First-principles data

When a (11-20) slab of La2PtAl (R3m, No. 160) (6.8 Å film) is calculated with optPBE-vdW, the workfunction is 3.47 eV.
When a (100) slab of Ta3NbV (C2/m, No. 12) (19.8 Å film) is calculated with PBEsol, the workfunction is 3.82 eV.